crystal & symmetry & case & functional & remark & result & measured \\
\hline
Pd3Cu3Sn2 & R3m & - & PW91 & - & electronic density of states near the Fermi level (within about 0.2 eV) 0.342 states/eV per atom & - \\
NbWS4 & - & sheet & r2SCAN & - & electronic density of states near the Fermi level (within about 0.2 eV) 0.409 states/eV per atom & - \\
Ga2B3N4As & R3m & - & PBE & - & electronic density of states near the Fermi level (within about 0.2 eV) 0.129 states/eV per atom & - \\
TaC & P3m1 & - & LDA & - & electronic density of states near the Fermi level (within about 0.2 eV) 0.483 states/eV per atom & - \\
CoVSi2 & Pmmm & - & optB88-vdW & - & electronic density of states near the Fermi level (within about 0.2 eV) 0.920 states/eV per atom; average Fermi velocity 2.222 10⁵ m/s & - \\
Cs2CuCoF6 & Fm-3m & - & PBE & - & electronic density of states near the Fermi level (within about 0.2 eV) 1.109 states/eV per atom; spin polarisation in the vicinity of the Fermi level -51.00 %; largest single-site spin moment (m_max) 2.616 Bohr magnetons & - \\
CuIn4 & I4/mmm & +3% axial strain along [100] at fixed cross-section & RPBE & - & electronic density of states near the Fermi level (within about 0.2 eV) 0.399 states/eV per atom & - \\
Pt2GaBi & Pmmn & biaxially strained by -3% in the (001) plane, cell otherwise fixed & PBEsol & - & electronic density of states near the Fermi level (within about 0.2 eV) 0.361 states/eV per atom; energy difference ΔE with respect to the unstrained lattice 40.33 meV atom⁻¹; mean biaxial stress (tension positive) -11.78 GPa & - \\
Au & - & at 8 GPa & PBEsol & - & electronic density of states near the Fermi level (within about 0.2 eV) 0.275 states/eV per atom; average Fermi velocity 13.59 10⁵ m/s; Drude plasma energy ħω_p averaged over directions 9.128 eV; directionally averaged resistivity–mean free path product 8.133 10⁻¹⁶ Ω m² & Au (Fm-3m) at ambient pressure: plasma energy 8.6 eV (Drude fit to optical data) \\
Nb4W3Mo & Pm & - & optB88-vdW & - & electronic density of states near the Fermi level (within about 0.2 eV) 0.611 states/eV per atom & - \\
AgCu2Sn & Fm-3m & +3% isotropic strain within the (111) plane & LDA (VWN) & - & electronic density of states near the Fermi level (within about 0.2 eV) 0.244 states/eV per atom; average Fermi velocity 10.61 10⁵ m/s & - \\
Sr2AsH & P4/mmm & -3% isotropic strain within the (001) plane & r2SCAN & doubtful & electronic density of states near the Fermi level (within about 0.2 eV) 0.016 states/eV per atom & - \\